DFT results

[r2SCAN] Ru2MnV (No. 225): ΔEf = -0.29 eV per atom
[r2SCAN] PdMn3Si (No. 19): crystallographic density Dx = 6.97 g/cm^3, formation energy with respect to competing phases = 106 meV atom⁻¹, atomization energy per atom = 4.01 eV per atom, density of states at the Fermi level = 0.42 per eV per atom
[r2SCAN] Hf2Ag3B3 (P-3m1): volume per atom = 13.8 Å³/atom
[r2SCAN] Ca5P8 (C2/m): ΔEf = -1.08 eV per atom
[r2SCAN] MnNb15O11 (P4/mmm): ΔEf = -1.74 eV per atom
[r2SCAN+rVV10] Bi2SnPd2 (No. 164): crystallographic density Dx = 10.19 g/cm^3, formation energy with respect to competing phases = 116 meV atom⁻¹, atomization energy per atom = 3.72 eV per atom, density of states at the Fermi level = 0.34 per eV per atom
[r2SCAN] IrCd3O6 (No. 148): bulk elastic modulus = 128 GPa
[r2SCAN] YIn4N5 (R3m): ΔEf = -0.43 eV per atom
[r2SCAN] Na2KSb(100) (No. 59): surface formation energy = 0.31 J/m^2
[r2SCAN] ZnPtO2 (P42/mmc): ΔEf = -0.87 eV per atom
[r2SCAN] BeB2CN4 (I-42m): ΔEf = -0.89 eV per atom
[r2SCAN+rVV10] Sc2MgNa2Te5 (No. 156): crystallographic density Dx = 4.51 g/cm^3, formation energy with respect to competing phases = 16 meV atom⁻¹, atomization energy per atom = 3.82 eV per atom
[HSE06] Al2InAs3 (No. 44): volume per atom = 24.6 Å³/atom
[r2SCAN] Zn3AuInO5 (P3m1), (11-20) surface: IP = 4.96 eV
[r2SCAN] CdIrFe3 (No. 51): ΔEf = -0.10 eV per atom
[r2SCAN] GaMnSi(203) (No. 62), ISPIN = 1: surface formation energy = 1.93 J/m^2